[PBEsol] ZnSnSe2 [I-42d]: mean atomic volume = 25 A^3/atom